Computed values

Task: estimate the r2SCAN+rVV10 result for amorphous Y86La8Al6 oxide (remark: a learned potential made the glass; this method failed its lab check; its conductivities tend to be low).
Answer: Allen–Feldman thermal conductivity κ$_{AF}$ at T = 600 K 1.00 W/m-K

Q: What does r2SCAN+rVV10 give for a-Ge$_{0.3}$Te$_{0.2}$Se$_{0.5}$ (remark: a learned potential made the glass; this method failed its lab check; its conductivities tend to be low)?
A: The Allen–Feldman thermal conductivity κ$_{AF}$ at T = 100 K is 0.126 W/m-K, the Allen–Feldman thermal conductivity κ$_{AF}$ at T = 150 K is 0.134 W/m-K, the Allen–Feldman thermal conductivity κ$_{AF}$ at T = 200 K is 0.137 W/m-K, the Allen–Feldman thermal conductivity κ$_{AF}$ at T = 250 K is 0.139 W/m-K, the Allen–Feldman thermal conductivity κ$_{AF}$ at T = 400 K is 0.141 W/m-K and the Allen–Feldman thermal conductivity κ$_{AF}$ at T = 500 K is 0.142 W/m-K.

Task: estimate the r2SCAN+rVV10 result for amorphous Hf70Y30 oxide (remark: a learned potential made the glass; this method failed its lab check; its conductivities tend to be low).
Answer: Allen–Feldman thermal conductivity κ$_{AF}$ at T = 100 K 0.435 W/m-K, Allen–Feldman thermal conductivity κ$_{AF}$ at T = 150 K 0.596 W/m-K, Allen–Feldman thermal conductivity κ$_{AF}$ at T = 200 K 0.713 W/m-K, Allen–Feldman thermal conductivity κ$_{AF}$ at T = 250 K 0.796 W/m-K, Allen–Feldman thermal conductivity κ$_{AF}$ at T = 400 K 0.927 W/m-K and Allen–Feldman thermal conductivity κ$_{AF}$ at T = 500 K 0.966 W/m-K

Task: estimate the r2SCAN+rVV10 result for amorphous Si65Sr21Al14 oxynitride with 40% N (remark: a learned potential made the glass; this method failed its lab check; its conductivities tend to be low).
Answer: Allen–Feldman thermal conductivity κ$_{AF}$ at T = 600 K 0.973 W/m-K

Q: What does r2SCAN+rVV10 give for a-La$_{0.5}$Hf$_{0.2}$Y$_{0.16}$Ta$_{0.14}$O$_{1.74}$ (remark: a learned potential made the glass; this method failed its lab check; its conductivities tend to be low)?
A: The Allen–Feldman thermal conductivity κ$_{AF}$ at T = 600 K is 0.842 W/m-K.

Q: What does r2SCAN+rVV10 give for amorphous Si50Ba25P25 oxide (remark: a learned potential made the glass; this method failed its lab check; its conductivities tend to be low)?
A: The Allen–Feldman thermal conductivity κ$_{AF}$ at T = 100 K is 0.295 W/m-K, the Allen–Feldman thermal conductivity κ$_{AF}$ at T = 150 K is 0.373 W/m-K, the Allen–Feldman thermal conductivity κ$_{AF}$ at T = 200 K is 0.429 W/m-K, the Allen–Feldman thermal conductivity κ$_{AF}$ at T = 250 K is 0.470 W/m-K, the Allen–Feldman thermal conductivity κ$_{AF}$ at T = 400 K is 0.550 W/m-K and the Allen–Feldman thermal conductivity κ$_{AF}$ at T = 500 K is 0.581 W/m-K.

Task: estimate the r2SCAN+rVV10 result for a-Ge$_{19}$S$_{17}$Sb$_{36}$Te$_{28}$ (remark: a learned potential made the glass; this method failed its lab check; its conductivities tend to be low).
Answer: Allen–Feldman thermal conductivity κ$_{AF}$ at T = 100 K 0.136 W/m-K, Allen–Feldman thermal conductivity κ$_{AF}$ at T = 150 K 0.143 W/m-K, Allen–Feldman thermal conductivity κ$_{AF}$ at T = 200 K 0.145 W/m-K, Allen–Feldman thermal conductivity κ$_{AF}$ at T = 250 K 0.147 W/m-K, Allen–Feldman thermal conductivity κ$_{AF}$ at T = 400 K 0.148 W/m-K and Allen–Feldman thermal conductivity κ$_{AF}$ at T = 500 K 0.148 W/m-K

Q: What does r2SCAN+rVV10 give for a-Si$_{0.62}$Al$_{0.38}$O$_x$N$_y$ (N/(N+O) = 0.43) (remark: a learned potential made the glass; this method failed its lab check; its conductivities tend to be low)?
A: The Allen–Feldman thermal conductivity κ$_{AF}$ at T = 600 K is 1.59 W/m-K.

Q: What does r2SCAN+rVV10 give for a-Ti$_{0.4}$Al$_{0.33}$Hf$_{0.27}$O$_{1.835}$ (remark: a learned potential made the glass; this method failed its lab check; its conductivities tend to be low)?
A: The Allen–Feldman thermal conductivity κ$_{AF}$ at T = 600 K is 1.25 W/m-K.

Task: estimate the r2SCAN+rVV10 result for amorphous Ti85Zr15 oxide (remark: a learned potential made the glass; this method failed its lab check; its conductivities tend to be low).
Answer: Allen–Feldman thermal conductivity κ$_{AF}$ at T = 100 K 0.518 W/m-K, Allen–Feldman thermal conductivity κ$_{AF}$ at T = 150 K 0.773 W/m-K, Allen–Feldman thermal conductivity κ$_{AF}$ at T = 200 K 0.960 W/m-K, Allen–Feldman thermal conductivity κ$_{AF}$ at T = 250 K 1.09 W/m-K, Allen–Feldman thermal conductivity κ$_{AF}$ at T = 400 K 1.31 W/m-K and Allen–Feldman thermal conductivity κ$_{AF}$ at T = 500 K 1.38 W/m-K

Q: What does r2SCAN+rVV10 give for a-Ge$_5$Se$_{85}$Te$_{10}$ (remark: a learned potential made the glass; this method failed its lab check; its conductivities tend to be low)?
A: The Allen–Feldman thermal conductivity κ$_{AF}$ at T = 100 K is 0.120 W/m-K, the Allen–Feldman thermal conductivity κ$_{AF}$ at T = 150 K is 0.125 W/m-K, the Allen–Feldman thermal conductivity κ$_{AF}$ at T = 200 K is 0.127 W/m-K, the Allen–Feldman thermal conductivity κ$_{AF}$ at T = 250 K is 0.127 W/m-K, the Allen–Feldman thermal conductivity κ$_{AF}$ at T = 400 K is 0.129 W/m-K and the Allen–Feldman thermal conductivity κ$_{AF}$ at T = 500 K is 0.129 W/m-K.

Task: estimate the r2SCAN+rVV10 result for a-Sn$_{0.58}$In$_{0.31}$Ge$_{0.11}$O$_{1.845}$ (remark: a learned potential made the glass; this method failed its lab check; its conductivities tend to be low).
Answer: Allen–Feldman thermal conductivity κ$_{AF}$ at T = 100 K 0.427 W/m-K, Allen–Feldman thermal conductivity κ$_{AF}$ at T = 150 K 0.563 W/m-K, Allen–Feldman thermal conductivity κ$_{AF}$ at T = 200 K 0.658 W/m-K, Allen–Feldman thermal conductivity κ$_{AF}$ at T = 250 K 0.725 W/m-K, Allen–Feldman thermal conductivity κ$_{AF}$ at T = 400 K 0.830 W/m-K and Allen–Feldman thermal conductivity κ$_{AF}$ at T = 500 K 0.863 W/m-K

Q: What does r2SCAN+rVV10 give for a-Ge$_{28}$S$_{10}$Se$_{62}$ (remark: a learned potential made the glass; this method failed its lab check; its conductivities tend to be low)?
A: The Allen–Feldman thermal conductivity κ$_{AF}$ at T = 100 K is 0.122 W/m-K, the Allen–Feldman thermal conductivity κ$_{AF}$ at T = 150 K is 0.131 W/m-K, the Allen–Feldman thermal conductivity κ$_{AF}$ at T = 200 K is 0.135 W/m-K, the Allen–Feldman thermal conductivity κ$_{AF}$ at T = 250 K is 0.137 W/m-K, the Allen–Feldman thermal conductivity κ$_{AF}$ at T = 400 K is 0.139 W/m-K and the Allen–Feldman thermal conductivity κ$_{AF}$ at T = 500 K is 0.140 W/m-K.

Task: estimate the r2SCAN+rVV10 result for a-As$_{28}$Ge$_{28}$Se$_{21}$Te$_{23}$ (remark: a learned potential made the glass; this method failed its lab check; its conductivities tend to be low).
Answer: Allen–Feldman thermal conductivity κ$_{AF}$ at T = 600 K 0.152 W/m-K

Task: estimate the r2SCAN+rVV10 result for a-Hf$_{0.59}$Si$_{0.3}$Zr$_{0.11}$O$_2$ (remark: a learned potential made the glass; this method failed its lab check; its conductivities tend to be low).
Answer: Allen–Feldman thermal conductivity κ$_{AF}$ at T = 600 K 0.838 W/m-K

Task: estimate the r2SCAN+rVV10 result for a-Ge$_{24}$Sb$_8$Te$_{68}$ (remark: a learned potential made the glass; this method failed its lab check; its conductivities tend to be low).
Answer: Allen–Feldman thermal conductivity κ$_{AF}$ at T = 100 K 0.124 W/m-K, Allen–Feldman thermal conductivity κ$_{AF}$ at T = 150 K 0.129 W/m-K, Allen–Feldman thermal conductivity κ$_{AF}$ at T = 200 K 0.130 W/m-K, Allen–Feldman thermal conductivity κ$_{AF}$ at T = 250 K 0.131 W/m-K, Allen–Feldman thermal conductivity κ$_{AF}$ at T = 400 K 0.132 W/m-K and Allen–Feldman thermal conductivity κ$_{AF}$ at T = 500 K 0.132 W/m-K